| compound | space group | method | result |
|---|---|---|---|
| tetragonal CsOTe₂Ti₂ | P4/mmm, no. 123 | r2SCAN | B0 44 GPa |
| rhombohedral O₈PPb₃V | R3m, no. 160 | r2SCAN+rVV10 | ΔHf -2.10 eV atom⁻¹ |
| tetragonal As₄NiZn₅ | P-42m, no. 111 | r2SCAN | ΔHf -0.12 eV atom⁻¹ |
| trigonal Cs₂Mo₆S₃Se₃ | P-3, no. 147 | r2SCAN+rVV10 | Wulff-shape surface energy Σγ_hkl A_hkl/ΣA_hkl 0.39 J m-2; percentage area of the main crystallographic form in the equilibrium habit 81 %; particle flatness (Wulff model) 1; elongation of the Wulff polyhedron 3.74; equilibrium morphology sphericity 0.77; E_form (5 nm NP) -0.819 eV atom⁻¹ |
| orthorhombic O₄TiV | Pca2₁, no. 29 | r2SCAN | mean atomic volume 10.1 Å³/atom |
| La2UO3Te2 | P4/nmm | r2SCAN | density 7.84 g/cm3; formation energy with respect to competing phases 47 meV per atom; cohesive energy of the solid 6.26 eV atom⁻¹; N(EF) 0.05 per eV per atom |
| orthorhombic Ga₂N₄SnZn | Cmc2₁, no. 36 | r2SCAN | shear modulus 90 GPa; elastic modulus (E) 230 GPa |
| monoclinic GaLiS₃Si₃Zn | P2/m, no. 10 | r2SCAN+rVV10 | mean atomic volume 19.9 Å³/atom |